Simulation summary

r2SCAN meta-GGA run on MgLa2MnO6 [R-3], Ca_Mg, 1 in 4 finished: net spin magnetization integrated over the cell = 12 μB, maximum atom-resolved spin moment = 2.594 μB